DFT results

GFN1-xTB (tight binding) run on monoclinic MoSi₃C₄ (Cm), -3% uniaxial deformation along [001] (remark: doubtful: the average over energy may be far from the value at the Fermi level itself, and can even change the other way) finished: D(E) averaged from about 0.4 eV below to about 0.4 eV above EF = 0.206 states/eV per atom
DFT (PBE) run on trigonal MgCdCo₂O₄ (P3m1) (remark: not the ground state) finished: D(E) averaged from about 0.4 eV below to about 0.4 eV above EF = 0.412 states/eV per atom, degree of spin polarisation around EF = -78.86 %, largest single-site spin moment (m_max) = 2.570 Bohr magnetons
r2SCAN meta-GGA run on Ru6Ir (P-3m1), +1.6% biaxial strain in the (10-10) plane finished: D(E) averaged from about 0.4 eV below to about 0.4 eV above EF = 0.851 states/eV per atom, strain-induced change in total energy = 14.09 meV/atom, half-trace of the in-plane stress tensor (compression negative) = 10.43 GPa
rSCAN run on Ti2TaVO8 (Pmm2), +4.5% shear strain between [100] and [001] finished: D(E) averaged from about 0.4 eV below to about 0.4 eV above EF = 0.205 states/eV per atom, degree of spin polarisation around EF = 69.30 %, largest single-site spin moment (m_max) = 1.455 Bohr magnetons
RPBE run on Cr3SnO8 (C2/m), at 9 GPa finished: D(E) averaged from about 0.4 eV below to about 0.4 eV above EF = 0.283 states/eV per atom, degree of spin polarisation around EF = 99.68 %, largest single-site spin moment (m_max) = 1.980 Bohr magnetons
PBE+D3(BJ) run on hexagonal Cu₄C₂N₃F₃ (P6̄2m) (remark: doubtful) finished: D(E) averaged from about 0.4 eV below to about 0.4 eV above EF = 0.517 states/eV per atom
DFT (PBEsol) run on hexagonal NbW₃S₈ (P6̄m2), -2% uniaxial deformation along [0001] finished: D(E) averaged from about 0.4 eV below to about 0.4 eV above EF = 0.185 states/eV per atom
DFT (PBE) run on tetragonal CrTaN₂ (P4/mmm), AFM, alternating (001) planes finished: D(E) averaged from about 0.4 eV below to about 0.4 eV above EF = 0.508 states/eV per atom, largest single-site spin moment (m_max) = 2.396 Bohr magnetons, energy referenced to the state obtained from a ferromagnetic (FM) initial guess = 97.25 meV per Cr atom
WC run on Ti3AlC2 (P63/mmc) finished: D(E) averaged from about 0.4 eV below to about 0.4 eV above EF = 0.319 states/eV per atom
PW91 run on trigonal Pt₃Au₂CuSn₆ (P3̄m1) finished: D(E) averaged from about 0.4 eV below to about 0.4 eV above EF = 0.437 states/eV per atom
DFT (PBEsol) run on orthorhombic Pt₂In₃Al (Cmmm), -4.5% (001) biaxial strain finished: D(E) averaged from about 0.4 eV below to about 0.4 eV above EF = 0.355 states/eV per atom, half-trace of the in-plane stress tensor (compression negative) = -9.304 GPa
DFT (PBE) run on LiTi8O13 (R-3), at 8 GPa finished: D(E) averaged from about 0.4 eV below to about 0.4 eV above EF = 0.285 states/eV per atom